Computed values

Crystal, Case, Functional, Remark, Stable charge state at the Si VBM [e], Stable charge state with the Fermi level at the conduction band minimum of Si [e]
substitutional N_Si near the interface of SiO2 with an Si(001) substrate, "1.5 Å into Si from interface 2, site bonded to 2 O and 2 Si", r2SCAN, one site in one model; shallow levels aren't counted; a nearby site is lower; a lower state of another sort isn't counted; includes a wider rearrangement of the stack; its rebonding leaves an atom further out short of a bond, 0.00, -1
normal Si–Si bond carrying an added F atom close to the Si(001)/Si4O5N2 interface, "a-Si4O5N2 side of interface 2, d = 0.1 Å", r2SCAN, one site in one model; shallow levels aren't counted; the defect moves or rebonds away from this site; includes a wider rearrangement of the stack; its depth differs with its charge, 1, -1
interstitial H near the interfaces of HfO2 on an interfacial SiO2 layer on Si(110), "1.2 Å into the Si from interface 1, the upper (110) face of Si against SiO2, bonded to 1 O at charge +1, bonded to 1 Si at charge -1", HSE06, one site in one model; shallow levels aren't counted; its depth differs with its charge, 1, -1